| Crystal | Space group | Method | Result |
|---|---|---|---|
| rhombohedral CrRbSe2 | R3m, rhombohedral | DFT-HSE06 | calculated min. direct gap 2.14 eV |
| Li6O(PO4)Cl | F-43m | DFT-HSE06 | calculated min. direct gap 7.29 eV |
| Cs2H17 | P3 | DFT-HSE06 | calculated min. direct gap 3.76 eV |
| hexagonal Ag3Lu5F18 | P-6, hexagonal | DFT-HSE06 | calculated min. direct gap 4.96 eV; mass per unit volume 7.64 g/cc; energy relative to the most stable decomposition products 26 meV atom⁻¹ |